DFT results

Calculations on HCl on Cl- and NH-terminated β-Si3N4(0001) (6.0 and 6.0 per nm², respectively) (coverage 0.67 × 10¹⁴ cm⁻², molecular state) with RPBE-D3//r²SCAN+rVV10 (remark: not checked against measurements) yield an adsorption energy (negative if bound) of -0.17 eV. With LDA on r²SCAN+rVV10 geometries, we obtain for a free-standing (001) film of 6 cation layers cut from monoclinic (P21/c) HfO2 (with 2 NH3 taken up on each face per 26 Å² cell) (remark: not checked against measurements; sensitive to the arrangement of H) a magnitude of the difference between its faces' vacuum levels of 0.00 eV. With RPBE//r²SCAN+rVV10, we obtain for the reaction Si2H6(g) → Si2H5* + H* (dissociative adsorption) at the two atoms of one dimer (bare Si and bare Si) on clean Si(001)-2×1 with one As atom at the nearest top-layer site of the same type, not bonded to the site (2.36 nm² surface cell) (remark: r2SCAN+rVV10 missed its lab check on barriers) an activation barrier (from the adsorbed state) of 0.23 eV, a transition-state energy (relative to the separated reactants) of 0.32 eV, a reverse barrier of 2.00 eV and an overall barrier (largest rise from any state to a later one) of 0.32 eV. Calculations on one added water molecule (whole or as two hydroxyls) in amorphous In-Ga-Zn oxide (In:Ga:Zn = 2:1:3) (at a site beside a void where it rests at charge 0 as two hydroxyls, with O bonded to Zn at 2.01 Å, In at 2.18 Å, In at 2.30 Å, and O bonded to Zn at 1.92 Å, In at 2.13 Å) with HISS (remark: a learned potential made the glass; not checked against measurements, and a related check on crystals missed; one site in one model) yield an energy as two hydroxyls less that as the whole molecule of -0.95 eV.